With r²SCAN, we obtain for a N-site vacancy in wurtzite aluminium nitride (P6_3mc, No. 186) (in the q = -1 charge state) (remark: such values missed their lab check, which had only other elements; the ground state's spin is unsure) an aluminum 2p initial-state chemical shift in binding energy, referenced to the perfect lattice and averaged over the 2 atoms in the lower-valued of 2 distinct sets lying 1.8 Å from the centre of the defect of -0.53 eV, an initial-state ΔEB(Al 2p) w.r.t. perfect crystal (one atom at r = 1.8 Å from defect center, higher-valued of 2 site types at this r) of -0.42 eV, an Al 2p XPS binding energy shift from the pristine host (initial-state approximation, one atom 1.9 Å away from the defect center) of -0.68 eV, an Al 2p XPS binding energy shift from the pristine host (initial-state approximation, one atom 3.0 Å away from the defect center) of -0.47 eV and an Al 2p XPS binding energy shift from the pristine host (initial-state approximation, one atom 4.8 Å away from the defect center) of -0.59 eV.
With r²SCAN, we obtain for C on O's site next to Ga on Al's site in α-Al2O3 (R-3c) (charge -2) (remark: such values missed their lab check, which had only other elements) an Al 2p XPS binding energy shift from the pristine host (initial-state approximation, one atom 0.9 Å away from the defect center) of -1.24 eV, an Al 2p XPS binding energy shift from the pristine host (initial-state approximation, one atom 2.2 Å away from the defect center) of -1.46 eV, an Al 2p XPS binding energy shift from the pristine host (initial-state approximation, one atom 2.6 Å away from the defect center) of -1.38 eV, an Al 2p XPS binding energy shift from the pristine host (initial-state approximation, one atom 3.3 Å away from the defect center) of -1.11 eV and an Al 2p XPS binding energy shift from the pristine host (initial-state approximation, one atom 4.2 Å away from the defect center) of -1.39 eV.